Computed values

MoZr<sub>4</sub> [I4/m, tetragonal]
functional: PET-OMAD-S (machine-learned potential)
remark: without LO-TO splitting
highest zone-center phonon: 188 cm⁻¹

Ag<sub>2</sub>Br<sub>4</sub>Zn [I-4, tetragonal]
functional: r2SCAN meta-GGA
remark: without LO-TO splitting
highest zone-center phonon: 209 cm⁻¹